Simulation summary

We ran MS1 on the (10$\bar{1}$0) face of trigonal Nb$_{2}$Ru in P$\bar{3}$m1, trigonal (7.8 Å thin film) and found that its density of electronic states g(E) within roughly 0.2 eV on either side of the Fermi level is 0.988 states/eV per atom.

When the (11$\bar{2}$0) face of hexagonal Mg$_{3}$Pd in P6$_{3}$/mmc, hexagonal (11.5 Å thin film) is calculated with EAM (force field), the surface energy is 0.47 J m⁻².

We ran PBEsol on rhombohedral ordered Zn$_{0.75}$Cd$_{0.25}$Se$_{2}$ in R$\bar{3}$, rhombohedral and found that its compression modulus is 66 GPa.

We ran r2SCAN+SOC on the (1 0 0) face of tetragonal ZrIn$_{3}$ in I4/mmm, tetragonal (10.6 Å thin film) and found that its density of electronic states g(E) within roughly 0.2 eV on either side of the Fermi level is 0.676 states/eV per atom.

We ran PBEsol on tetragonal In$_{2}$Ga$_{3}$AlSb$_{6}$ in P$\bar{4}$m2, tetragonal and found that its elastic stiffness coefficient c$_{33}$ is 71.10 GPa, its elastic stiffness coefficient c$_{44}$ is 32.20 GPa, its Voigt-Reuss-Hill Poisson ratio ν$_{VRH}$ is 0.276 and its Vickers hardness (empirical model) is 3.793 GPa.

We ran r2SCAN+D3(BJ) on the (11$\bar{2}$0) face of rhombohedral InGa$_{4}$NAs$_{4}$ in R3m, rhombohedral (5.9 Å thin film) and found that its ionization energy is 5.30 eV.

We ran PBEsol on tetragonal BaSr$_{2}$CaO$_{4}$ in P4/mmm, tetragonal and found that its formation energy from the elements is -2.75 eV per atom.

We ran r2SCAN on rhombohedral ScFe$_{3}$ in R$\bar{3}$m, rhombohedral and found that its density of electronic states g(E) within roughly 0.4 eV on either side of the Fermi level is 0.743 states/eV per atom, its degree of spin polarisation around E$_{F}$ is -51.96 % and its largest local spin magnetic moment μ$_{spin}$ is 2.630 μB.

We ran HSE06 on Tl substituting for In in Y5InGa2 in Fmmm (1 in 4) and found that its density of electronic states g(E) within roughly 0.4 eV on either side of the Fermi level is 0.631 states/eV per atom.

When orthorhombic CaAuAl$_{2}$ in Cmcm, orthorhombic is calculated with PBEsol, the lowest zone-center optical phonon frequency (negative if imaginary) is 80.53 cm-1.

We ran HSE06 on the (100) surface of Hf4RhPd in Cmmm (9.2 Å film) (remark: doubtful: it includes the strain energy of another functional's geometry) and found that its surface energy is 1.89 J m⁻².

When trigonal Ca$_{3}$ZnAl$_{3}$Ge$_{2}$ in P31m, trigonal is calculated with r2SCAN+SOC, the density of electronic states g(E) within roughly 0.4 eV on either side of the Fermi level is 0.289 states/eV per atom.

When neutral antisite Ta on the Te sublattice in rhombohedral K$_{3}$TaSeTe$_{3}$ in R3m, rhombohedral (32 atoms per supercell) is calculated with r2SCAN0, the calculated widest band gap in the vicinity of the Fermi level is 1.925 eV, the calculated ε(lowest unoccupied) − ε(highest occupied) is 1.925 eV, the total spin magnetic moment of the cell is 3 μB and the largest local spin magnetic moment μ$_{spin}$ is 1.371 μB.

When the (101) surface of Ti4IrRh in P4/mmm (11.6 Å film) is calculated with r2SCAN+SOC, the density of electronic states g(E) within roughly 0.2 eV on either side of the Fermi level is 0.752 states/eV per atom.

When the (1 0 0) face of tetragonal Rb$_{2}$AgAuH$_{6}$ in I4/mmm, tetragonal (11.7 Å thin film) is calculated with MS-PBEl, the EA is 1.82 eV.

When the (0 1 0) face of monoclinic In$_{2}$Ga$_{2}$N$_{3}$As in Cm, monoclinic (8.5 Å thin film) is calculated with r2SCAN, the ionization energy is 4.93 eV.